DFT results

1. rhombohedral lithium strontium phosphide Li4SrP2 [#166]: DFT-r2SCAN net moment 0.00 μB/atom
2. PbAl2O5 [Cmcm]: r²SCANh (remark: without LO-TO splitting) top optical phonon 830 cm-1
3. rhombohedral PdGeF6 [#148]: DFT-r2SCAN largest atomic moment 1.47 μB, magnetisation 0.00 T, lead of parallel spins over the best other order -3 meV per magnetic atom
4. SrWN3 [P1]: DFT-r2SCAN lattice thermal conductivity in its best direction at 300 K by the Boltzmann equation in r2SCAN 9.70 W/(m K)
5. trigonal calcium zinc oxide CaZn7O8 [#156]: Boltzmann equation in r²SCAN ratio of the best direction's lattice thermal conductivity to the worst's at 300 K by the Boltzmann equation in r2SCAN 1.08, lattice thermal conductivity in its worst direction at 300 K by the Boltzmann equation in r2SCAN 12.64 W/(m K), mean width of the phonons, as a share of their frequency, in r2SCAN at 300 K 1.4 %, mean lattice thermal conductivity at 300 K by the Boltzmann equation in r2SCAN 12.98 W/(m K)
6. Ba3Cd2P4 [C2/m]: r²SCAN+rVV10 bulk modulus 51 GPa
7. rutile SnO2 [#136]: r²SCAN+rVV10 density-of-states mass of the electrons 0.22 mₑ, density-of-states mass of the holes 1.49 mₑ, electrons' least distance to the next band, among the states near their edge 4.88 eV, electron mass in the lightest direction 0.20 mₑ, electron mass in the heaviest direction 0.24 mₑ, distance from the electrons' edge to the other spin's 0.00 eV; vs experiment: electron mass = 0.3 m_e (density-of-states)
8. inverse Heusler Fe2CoGe: phonons alone in PBEsol, with the spins held in order, at 300 K phonon-limited mean free path of electrons at 300 K 10.8 nm, phonon-limited resistivity at 300 K 12.67 μΩ cm
9. monoclinic bismuth titanium oxide Bi2Ti4O11 [#15]: DFT-HSE06 lattice thermal conductivity in its best direction at 300 K by the Boltzmann equation in HSE06 3.24 W/(m K)
10. tetragonal lithium strontium tantalum fluoride LiSrTaF8 [#82], no spin: r²SCAN+U density 4.87 g/cm³
11. monoclinic magnesium hafnium nitride MgHf4N5 [#12], (201) face: DFT-r2SCAN surface energy 1.70 J/m2
12. tetragonal AgGa2AsSe2 [#119]: DFT-r2SCAN net moment 0.00 μB/atom
13. tetragonal hafnium nickel phosphide HfNi4P2 [#136]: Ziman's formula (on r²SCAN's electron-phonon coupling, with PBEsol's spin-orbit correction) rise of the phonon-limited resistivity with temperature at 300 K in r2SCAN, with any correction for spin-orbit coupling 0.379 % per K
14. orthorhombic Nb-Mo-Ru compound Nb6Mo5Ru [#71]: DFT-r2SCAN density 9.53 g/cm³, energy above competing phases -7 meV/atom, cohesive energy 6.28 eV/atom, states at Fermi level 0.55 per eV per atom
15. rhombohedral sodium yttrium selenide NaYSe2 [#166]: DFT-HSE06 calculated least direct gap 3.75 eV
16. sulvanite-type Cu3TaTe4: DFT-r2SCAN density 6.91 g/cm³, energy above competing phases -91 meV/atom, cohesive energy 3.92 eV/atom